Calculated properties

- (1 0 0) Cs<sub>2</sub>ReFBr<sub>5</sub> surface (space group I4mm), 14.9 Å film: r2SCAN+D3(BJ) (remark: not the ground state) net spin moment 0.33 Bohr magnetons per atom
- CaMgLa2 (space group P4/mmm), (110) surface, 11.3 Å film: HSE03+SOC DOS near E<sub>F</sub> (about ±0.2 eV) 0.972 states/eV per atom
- (0 1 0) Ca<sub>2</sub>AgGaN surface (space group P2<sub>1</sub>/m), 7.2 Å film: HSE06 work function Φ 2.72 eV
- CaMg<sub>5</sub>AlIn (space group C2/c): HSE06 formation energy -0.12 eV per atom
- NbPd<sub>5</sub> (space group C2/m), Pt<sub>Pd</sub> defect (site 2 of 3), 3.33% Pt: r2SCAN DOS near E<sub>F</sub> (about ±0.4 eV) 0.739 states/eV per atom
- Nb<sub>12</sub>Se<sub>3</sub>S (space group Fm-3): MS-PBEl DOS near E<sub>F</sub> (about ±0.4 eV) 0.545 states/eV per atom
- (0 1 0) InGa<sub>2</sub>AsSb<sub>2</sub> surface (space group Cm), 4.3 Å film: PBEsol specific surface energy 0.44 J/m^2
- La2CrO6 (space group C2/c), Cl substituting for O (site 3 of 3), 1 in 24: PBEsol theoretical HOMO-LUMO gap 0.000 eV
- Cu2MnSiSe4 (space group Pmn21): TASK highest spin moment of any atom 4.531 μB
- (1 0 0) Ta<sub>4</sub>CoSi surface (space group I422), 9.2 Å film: HISS+SOC theoretical VBM–CBM gap 0.00 eV
- Ti2NbVPt12 (space group I4/mmm): mBEEF (remark: doubtful: the cell isn't fully relaxed) volume 14.7 Å^3/atom
- AlGa3TeSeS2 (space group Cm): HSE06+D3(BJ) 50th-percentile optical transition energy 5.768 eV